DFT results

Zr$_2$TiSi$_2$ [P4/mbm, no. 127] / DFT-HSE06 / density of states within about 0.2 eV of the Fermi level: 0.646 states/eV per atom
CuCNS [P6$_3$mc, no. 186], Al atom occupying a Cu lattice site (AlCu), 1 in 18 / r2SCAN+D3(BJ) (remark: doubtful) / substitution energy: 2.29 eV
ZrTa$_2$NbN$_4$ [P$\bar{6}$m2, no. 187], neutral vacancy on the Nb sublattice (VNb), 32-atom cell, from the pure elements / AM05 (remark: doubtful: it includes the strain energy of another functional's geometry) / formation energy: 2.63 eV
Pt$_3$Cu$_2$ [P4/m, no. 83] / DFT-r2SCAN / lattice constant a: 6.118 Å / lattice constant c: 3.717 Å / density: 17.00 g/cm³ / mean distance to the nearest neighbour: 2.658 Å / shortest distance between two atoms: 2.650 Å